We ran PBEsol on rescaled r2SCAN geometries on a single H atom inserted into amorphous Cu₅₀Zr₅₀ (avg. over cells, lowest-energy site occupancy 1/2, equilibrium with H₂ (ideal gas)) (remark: the same calculation in r2SCAN missed its lab check on diffusion barriers; a learned potential made the glass) and found that its log₁₀(p/bar) of the gas at 25 °C is -25.4, its log₁₀(p/bar) of the gas at 100 °C is -18.9 and its log₁₀(p/bar) of the gas at 400 °C is -7.3.
We ran RPBE on rescaled r2SCAN geometries on a single N atom inserted into amorphous Ru₅₀Ta₅₀ (avg. over cells, lowest-energy site occupancy 1/2, equilibrium with N₂ (ideal gas)) (remark: not checked against measurements; a learned potential made the glass) and found that its log₁₀(p/bar) of the gas at 25 °C is -39.0, its log₁₀(p/bar) of the gas at 100 °C is -29.3 and its log₁₀(p/bar) of the gas at 400 °C is -12.3.
We ran RPBE on rescaled r2SCAN geometries on a single F atom inserted into amorphous MoN (avg. over cells, lowest-energy site occupancy 1/2, equilibrium with F₂ (ideal gas)) (remark: not checked against measurements; a most stable site has a host atom moved to another place, and a lower one may have been missed; a learned potential made the glass) and found that its log₁₀(p/bar) of the gas at 25 °C is -80.2, its log₁₀(p/bar) of the gas at 100 °C is -62.4 and its log₁₀(p/bar) of the gas at 400 °C is -30.8.
When an extra Cl atom in amorphous WSi2 (mean over cells, most stable site half filled in equilibrium with ideal Cl2 gas) is calculated with PBEsol on rescaled r2SCAN geometries (remark: not checked against measurements; the glass itself settled at a site, which makes this unsure; a site's energy may be too low, if the glass itself settled; a most stable site has a host atom moved to another place, and a lower one may have been missed; a learned potential made the glass), the log₁₀(p/bar) of the gas at 25 °C is 29.1, the log₁₀(p/bar) of the gas at 100 °C is 25.1 and the log₁₀(p/bar) of the gas at 400 °C is 18.0.
We ran r2SCAN on a single N atom inserted into amorphous TiSi (avg. over cells, lowest-energy site occupancy 1/2, equilibrium with N₂ (ideal gas)) (remark: not checked against measurements; a site's energy may be too low, if the glass itself settled; a learned potential made the glass) and found that its log₁₀(p/bar) of the gas at 25 °C is -67.0, its log₁₀(p/bar) of the gas at 100 °C is -51.7 and its log₁₀(p/bar) of the gas at 400 °C is -24.7.
We ran RPBE on rescaled r2SCAN geometries on a single F atom inserted into amorphous TaN (avg. over cells, lowest-energy site occupancy 1/2, equilibrium with F₂ (ideal gas)) (remark: not checked against measurements; a learned potential made the glass) and found that its log₁₀(p/bar) of the gas at 25 °C is -102.4, its log₁₀(p/bar) of the gas at 100 °C is -80.1 and its log₁₀(p/bar) of the gas at 400 °C is -40.7.